First-principles data

MgTl2CdF6 [P4/mmm] (at 3 GPa) was studied in HSE06, where its computed direct band gap equals 5.112 eV.

Within HSE06@PBE, Al5GaP4Sb2 [Cm, #8] (using the GaAl5P4As2 cell parameters) is found to have a computed direct band gap of 1.275 eV.

H16O4P2Sn6 [P-1, #2] ((100) plane strained biaxially by +1.5%) was studied in HSE06+D3, where its computed direct band gap equals 3.610 eV, its harmonic mean of the directional hole effective masses equals 1.347 m₀, its strain energy equals 0.328 meV atom⁻¹ and its average of the two in-plane principal stresses (tension taken as positive) equals 0.319 GPa.

K4NaLiB2P4 [Cm] was studied in evGW0@r2SCAN, where its computed direct band gap equals 3.443 eV and its median of the energy distribution of optical transitions equals 6.334 eV.